Simulation summary

r2SCAN gives Sc2Cu2Al (P4/mbm) a volume of 17.0 Å³/atom.
r2SCAN gives Ni4Cu2Zn3 (C2/m) a volume of 11.4 Å³/atom.
r2SCAN+rVV10 gives K2Ni(C4O2S2)2·2H2O (P21/c) a volume of 14.4 Å³/atom.
r2SCAN+rVV10 predicts that La6MgTe8 (Fm-3m) has a volume of 35.3 Å³/atom.
r2SCAN gives Sc3InB4 (Pmmm) a volume of 12.9 Å³/atom.
r2SCAN+U gives TlPb2CeBr8 (P2/m) a volume of 38.5 Å³/atom.
r2SCAN gives Ce5AsS4 (I4/mmm) a volume of 25.3 Å³/atom.
r2SCAN gives BaPtSn2 (R-3m) a volume of 28.5 Å³/atom.